| Compound | Space group | System | Functional | Remark | Result |
|---|---|---|---|---|---|
| MgC₂ (magnesium acetylide) | P4₂/mnm | (110) surface plane, 11.1-Å-thick slab | PET-MAD-S 1.6 (machine-learned potential) | - | specific surface energy 0.82 J m-2 |
| HfGeO₄ (hafnium germanate) | Cmmm | (010) surface plane, 6.6-Å-thick slab | r2SCAN | - | specific surface energy 1.13 J m-2 |
| 3R beta-CuCNS | - | Ti_Cu defect, 1 out of 16 | DD-RSH-CAM | - | calculated energy gap between occupied and unoccupied states 2.123 eV; total spin magnetic moment of the cell 3 Bohr magnetons; maximum spin magnetic moment on a single atom 1.512 Bohr magnetons |
| TiVO₄ | Pmma | (100) surface plane, 7.6-Å-thick slab | HISS | doubtful | electron affinity χ 6.10 eV |
| Hf2MnO3 | P-62c | - | r²SCAN+rVV10 | doubtful | spin polarization near the Fermi level 55.29 % |
| Ta₆PtSn | Pm-3 | - | r2SCAN | - | density of states within about 0.4 eV of the Fermi energy 1.058 states/eV per atom |
| Ti2NbZn | I4/mmm | (100) surface, 3.9 Å film | TM | - | density of states within about 0.2 eV of the Fermi energy 1.279 states/eV per atom |
| Hf4SSe6Te | Cm | sheet, 1 layer | r²SCAN+D3(BJ)-ATM | - | electron affinity χ 4.87 eV |